DFT results

| compound | space group | method | result |
|---|---|---|---|
| Zr4Ta3TiGe4 | I-42m | HSE06 | C<sub>33</sub> 326.2 GPa; C<sub>44</sub> 94.36 GPa; ν<sub>VRH</sub> 0.276; polycrystalline longitudinal sound velocity 5.341 km s⁻¹; polycrystalline shear wave velocity 2.969 km s⁻¹; elastic-constant Debye temperature T<sub>D</sub> 372.8 K |
| LaLuP<sub>2</sub> | P4/mmm | PBEsol | C<sub>33</sub> 200.2 GPa; C<sub>44</sub> 40.16 GPa; direction-averaged Drude plasma frequency 1.525 eV; intraband plasma frequency ω<sub>p</sub> (E ∥ ab) 1.365 eV; Drude plasma energy ħω_p along the c axis 1.803 eV; ρ<sub>0λ</sub> averaged over transport directions 101.2 10⁻¹⁶ Ω m² |
| Sc<sub>3</sub>Ir<sub>2</sub>In | P4/mmm | PBEsol | C<sub>33</sub> 99.21 GPa; C<sub>44</sub> 71.89 GPa; direction-averaged Drude plasma frequency 3.860 eV; intraband plasma frequency ω<sub>p</sub> (E ∥ ab) 3.304 eV; Drude plasma energy ħω_p along the c axis 4.781 eV; ρ<sub>0λ</sub> averaged over transport directions 17.94 10⁻¹⁶ Ω m² |
| SrSnF<sub>6</sub> | R-3 | HSE06 | C<sub>33</sub> 54.95 GPa; C<sub>44</sub> 41.02 GPa; ν<sub>VRH</sub> 0.317; polycrystalline longitudinal sound velocity 4.722 km s⁻¹; polycrystalline shear wave velocity 2.446 km s⁻¹; elastic-constant Debye temperature T<sub>D</sub> 295.1 K |